Simulation summary

At the r2SCAN on r2SCAN+rVV10 geometries level, a surface O atom (bonded to Ga, Zn and In, and to Ru of the adsorbate; 2.0 Å below the adsorbate-free surface's top heavy atom) beside intact adsorbed RuO4 on bare a-InGaZnO4 (surface concentration Γ = 0.86 nm⁻²) (remark: one small patch, and a learned potential made the glass) shows a net Bader charge of the oxygen atom in the ground state of -1.25 e and a final-state partial charge on O from Bader analysis, including the charge of the core hole of -0.81 e.
At the r2SCAN meta-GGA level, interstitial N in monoclinic ZrO2 in P21/c (charge -1, on the O site with 3 Zr at 2.05 to 2.16 Å) shows an atoms-in-molecules (AIM) charge of one oxygen atom 3.5 Å from the defect's center of -1.29 e, an atoms-in-molecules (AIM) charge of one oxygen atom 3.6 Å from the defect's center of -1.35 e and an atoms-in-molecules (AIM) charge of one oxygen atom 4.4 Å from the defect's center of -1.36 e.
According to r2SCAN on r2SCAN+rVV10 geometries, a surface O atom (bonded to 3 Al, and to Hf of the adsorbate; 1.8 Å below the adsorbate-free surface's top heavy atom) beside intact adsorbed HfF4 on amorphous Al2O3 with 7.2 OH per nm² (coverage 0.90 per nm²) (remark: one small patch, and a learned potential made the glass; the surface is metastable, as it has a lower form; a bond of the surface opens) has a net Bader charge of the oxygen atom in the ground state of -1.61 e and a final-state partial charge on O from Bader analysis, including the charge of the core hole of -0.93 e.
According to r2SCAN on r2SCAN+rVV10 geometries, a surface O atom (bonded to 3 Ru, and to B of the adsorbate; 0.1 Å above the adsorbate-free surface's top heavy atom) beside intact adsorbed BMe3 on Ru(0001) surface with a 1/4 ML p(2×2) oxygen adlayer in hcp hollow sites (surface concentration Γ = 0.99 nm⁻²) has a net Bader charge of the oxygen atom in the ground state of -1.07 e and a final-state partial charge on O from Bader analysis, including the charge of the core hole of -0.76 e.
At the r2SCAN meta-GGA level, an added O atom (bonded to 1 Ti at 1.89 Å and 2 Hf at 2.00 to 2.05 Å; 1.7 Å into the amorphous HfO2 from the electrode's outer plane) at interstitial O (1.7 Å into the amorphous HfO2 from the electrode's outer plane) in a stack of TiN(001)/a-HfO2/TiN(001) stack (remark: one small model of the interface; the stack has a lower, rebuilt form; includes a wider rearrangement of the stack; atoms move off their sites) shows a ground-state net Bader charge on the oxygen atom of -1.27 e and an electron gain on the core-hole atom in bands within about 1 eV of the Fermi level of 0.00.
At the r2SCAN on r2SCAN+rVV10 geometries level, an O atom (in C9H23Al2O2; bonded to C and 2 Al; one of 2 alike) of the adsorbed product of the step O-SiMe3* + [AlMe2(OiPr)]2 → O-Al2Me3(OiPr)2* + SiMe4 (earlier: SiMe3(NMe2) binds at O-H and loses NMe2 as HNMe2) on α-cristobalite SiO2(101) slab with single (Q3) silanols at a coverage of 4.9 nm⁻² (surface concentration Γ = 0.61 nm⁻²) (remark: the product may have lower forms) shows a net Bader charge of the oxygen atom in the ground state of -1.46 e, a final-state partial charge on O from Bader analysis, including the charge of the core hole of -0.84 e and a core-hole-induced increase in the adsorbate's Bader electron count (overestimates CT) of 0.07.
According to r2SCAN on r2SCAN+rVV10 geometries, a surface O atom (bonded to 3 Mo, and to Mo of the adsorbate; 0.1 Å above the adsorbate-free surface's top heavy atom) beside intact adsorbed MoO2Cl2 on O-covered Mo(110) (0.50 ML, threefold sites, 2×1) (surface concentration Γ = 0.89 nm⁻²) (remark: partly dissociated, with a bond stretched by over 18%) has a net Bader charge of the oxygen atom in the ground state of -1.12 e and a final-state partial charge on O from Bader analysis, including the charge of the core hole of -0.77 e.
At the r2SCAN meta-GGA level, interstitial H in monoclinic HfO2 in P21/c (charge -1) shows an atoms-in-molecules (AIM) charge of one oxygen atom 4.0 Å from the defect's center of -1.30 e, an atoms-in-molecules (AIM) charge of one hafnium atom 4.0 Å from the defect's center of 2.64 e and an atoms-in-molecules (AIM) charge of one hafnium atom 4.2 Å from the defect's center of 2.64 e.